| Crystal | Symmetry | Case | Method | Remark | Result |
|---|---|---|---|---|---|
| substitutional tin (Sn_Ga) with additional hydrogen near the a-HfO2/a-InGaZnO4 heterointerface | - | d_int = 6.2 Å (in a-InGaZnO4, from interface #1) | HISS | one site in one model; shallow levels aren't counted | charge state stable throughout the band gap of amorphous InGaZnO4 2 e |
| β-Si3N4(0001), surface coverage 6.0 NH2 nm⁻² and 6.0 NH nm⁻² | - | reaction N-Ti(NMe2)3* + NH3 → N-Ti(NH2)(NMe2)2* + HNMe2 (co-reactant's ligand exchange; following N-H* + Ti(NMe2)4 → N-Ti(NMe2)3* + HNMe2; the grafted Ti is bonded to one NH of the surface), 1.50 nm² supercell | rev-vdW-DF2//r2SCAN+rVV10 | not checked against measurements; includes a rearrangement after desorption | desorption energy of the gaseous product -0.26 eV |
| gas-phase dissociation AlCl(NMe2) → AlCl + NMe2 | - | - | ωB97M-V//ωB97X-D3(BJ) | not checked against measurements | bond dissociation energy at 0 K 1.69 eV |
| α-Al2O3 | R-3c | As on Al's site, charge +1, spin 1/2, about C3 symmetry, nucleus: Al with 6 O at 1.85 to 1.97 Å, 3.54 Å from the atom with the most spin, mean of 3 alike | r2SCAN on HSE06 geometries | this charge is never the stable one; the isotropic part lacks core polarization | ²⁷Al isotropic hyperfine coupling constant 2.86 MHz; axial hyperfine coupling constant b of ²⁷Al with A∥ = a + 2b 0.58 MHz |
| defect of charge +2 consisting of holes self-trapped as a peroxide in an amorphous oxide of indium, gallium and zinc in the atomic ratio 1:4:1 | - | - | HISS | a learned potential made the glass; not checked against measurements, and a related check on crystals missed | standard deviation of the transition level ε(+2/0) over sites at the valence band maximum 0.20 eV; site-to-site standard deviation of the +2/0 thermodynamic transition level measured from the valence band maximum (sites at the valence band edge) 0.24 eV |
| CpH adsorbed on Al-terminated θ-CuAl2(001) | - | - | rev-vdW-DF2 | this method missed its lab check | binding energy to the surface (negative if bound) -1.52 eV; ΔE_form (ref. CH4(g) and H2(g)) 4.48 eV |
| decomposition of N2H4* to NH2NH* + H* on the (110) surface of molybdenum precovered with ethylbenzene at 1.1 molecules per square nanometer | - | 1.75 nm² cell, PhEt: ethylbenzene | RPBE//rev-vdW-DF2 | the clean surface's cell may differ in width | change in transition-state energy from the clean surface, with both energies relative to the gas 0.12 eV |
| GaCl2(H2O)-SbH2 in an aqueous medium | - | reactant state, dash marks the bond to be attacked | ωB97M-V/SMD//B3LYP-D4 | - | Wiberg bond order between the central Ga and the leaving Sb 1; IAO-derived charge of the gallium center 0.66 e; leaving-antimony IAO charge 0.21 e; HOMO energy -8.748 eV; LUMO energy (may be a diffuse state) 0.422 eV |